RbCdSb [P4/nmm, tetragonal], (001) in-plane biaxial strain of +2.4%, no out-of-plane cell relaxation by rSCAN => average in-plane stress (tensile positive) 1.193 GPa
yttrium orthoniobate [P2_1/c, monoclinic], +2.4% isotropic strain within the (001) plane by r2SCAN => average in-plane stress (tensile positive) 6.495 GPa
NaPb3 [P4/mmm, tetragonal], (110) in-plane biaxial strain of -2.25%, no out-of-plane cell relaxation by r2SCAN => average in-plane stress (tensile positive) -2.025 GPa
ordered In0.4Ga0.4Al0.2Sb [Imm2, orthorhombic], (001) in-plane biaxial strain of +3%, no out-of-plane cell relaxation by PBE+D3(BJ) => average in-plane stress (tensile positive) 2.720 GPa
WMoSe2Te2 [P3m1], +3% biaxial strain in the (0001) plane, other dimensions held by rev-vdW-DF2 => average in-plane stress (tensile positive) 4.921 GPa
smithsonite (zinc(II) carbonate) [R-3c, rhombohedral], -3% isotropic strain within the (10-10) plane by PBE (remark: doubtful) => average in-plane stress (tensile positive) -6.191 GPa
trigermanium tetranitride [P31c, trigonal], -0.8% isotropic strain within the (0001) plane by PBE => average in-plane stress (tensile positive) -2.770 GPa
GaAl2 [P-3m1, trigonal], +2.4% isotropic strain within the (0001) plane by PBEsol (remark: doubtful: the k-mesh, or the interpolation on it, may be too coarse) => average in-plane stress (tensile positive) 2.151 GPa
CsSnI2Br [P4/mmm], +2.4% biaxial strain in the (001) plane, other dimensions held by PBE => average in-plane stress (tensile positive) 0.881 GPa
anatase hafnium(IV) oxide, -3% isotropic strain within the (001) plane by PBE => average in-plane stress (tensile positive) -8.464 GPa
ScIn2YN4 [P3m1], +3% biaxial strain in the (11-20) plane by r2SCAN => average in-plane stress (tensile positive) 5.244 GPa
NbRuCuAl [Pmmm], +2.4% biaxial strain in the (001) plane by PBEsol (remark: doubtful) => average in-plane stress (tensile positive) 9.054 GPa
GeSi2N4 [Pm, monoclinic], -1% isotropic strain within the (001) plane by PBE => average in-plane stress (tensile positive) -4.275 GPa
In3Sb [Pmm2, orthorhombic], -2.4% isotropic strain within the (100) plane by LDA => average in-plane stress (tensile positive) -2.413 GPa
ordered In1.5Ga0.5O3 [R3, rhombohedral], +3% isotropic strain within the (0001) plane by PBE => average in-plane stress (tensile positive) 8.983 GPa
Ba2TiSnO6 [P4/mmm, tetragonal], (001) in-plane biaxial strain of +4.5%, no out-of-plane cell relaxation by PBE => average in-plane stress (tensile positive) 11.87 GPa
C15 Au2Pb, -2% isotropic strain within the (001) plane by r2SCAN => average in-plane stress (tensile positive) -1.863 GPa
Ag3Zn3CdSn [Pmm2, orthorhombic], +1.6% isotropic strain within the (100) plane by PBE => average in-plane stress (tensile positive) 1.931 GPa
ScInAlN3 [C2/m, monoclinic], -3.6% isotropic strain within the (100) plane by LDA => average in-plane stress (tensile positive) -17.33 GPa
corundum-type diindium trioxide, (10-10) in-plane biaxial strain of +1%, no out-of-plane cell relaxation by PBE => average in-plane stress (tensile positive) 3.121 GPa
Cs2Ge2Br3I3 [Cm], -3.6% biaxial strain in the (001) plane, other dimensions held by PBEsol => average in-plane stress (tensile positive) -1.965 GPa
ordered BaZr0.5Ti0.5O3 [P4/mmm, tetragonal], (001) in-plane biaxial strain of +2.4%, no out-of-plane cell relaxation by PBEsol => average in-plane stress (tensile positive) 8.657 GPa
RbW2O6 [Fd-3m], +1.6% biaxial strain in the (001) plane by LDA => average in-plane stress (tensile positive) 3.723 GPa
CaLaAuSi3 [Amm2, orthorhombic], (001) in-plane biaxial strain of -2.25%, no out-of-plane cell relaxation by r2SCAN => average in-plane stress (tensile positive) -4.466 GPa
α-gallium mononitride, -1.5% isotropic strain within the (11-20) plane by PBEsol (remark: doubtful) => average in-plane stress (tensile positive) -6.122 GPa
arsenopyrite (iron arsenide sulfide), -2% isotropic strain within the (100) plane by LDA => average in-plane stress (tensile positive) -10.16 GPa
AuAgSn8 [C222, orthorhombic], (001) in-plane biaxial strain of +1.5%, no out-of-plane cell relaxation by PBEsol => average in-plane stress (tensile positive) 1.868 GPa
CoAgCu [P3m1, trigonal], -1.5% isotropic strain within the (0001) plane by PBEsol (remark: doubtful) => average in-plane stress (tensile positive) -5.689 GPa
SrHfCu10 [P6/mmm, hexagonal], -1.5% isotropic strain within the (10-10) plane by LAK => average in-plane stress (tensile positive) -2.545 GPa
GeSc2TiO6 [R3, rhombohedral], (0001) in-plane biaxial strain of +2%, no out-of-plane cell relaxation by LDA => average in-plane stress (tensile positive) 8.322 GPa
ScLuO3 [P3m1, trigonal], (0001) in-plane biaxial strain of +2.4%, no out-of-plane cell relaxation by PBEsol => average in-plane stress (tensile positive) 9.739 GPa
fcc copper, +1% isotropic strain within the (001) plane by PBEsol (remark: doubtful) => average in-plane stress (tensile positive) 1.561 GPa